{"compound": "wurtzite-derived cadmium germanium nitride", "method": "HSE06", "ΔH_f [eV/atom]": 0.00}